Computed values

Calculations on P2/c ScNbO4(010) on P63mc ZnO(10-10) with r2SCAN+rVV10 with HSE06 band edges yield a valence offset (film less substrate) of -1.13 eV and a conduction offset (film less substrate) of 1.49 eV.
With r2SCAN, we obtain for the (10-11) surface of Rb2HfTe3O12 in R-3m an ionization potential of 4.56 eV.
Calculations on LaSF (101) with a Cu₃Au (100) overlayer, coincidence cell 3 with r2SCAN+rVV10 yield a shortest distance across of 2.22 Å and an interface dipole of 0.354 eV.
Calculations on Cu₃Au (110) with a Zr₃Ge (100) overlayer with r2SCAN+rVV10 yield a work of separation of 3.37 J/m², a shortest distance across of 2.53 Å and a contact potential of -1.09 eV.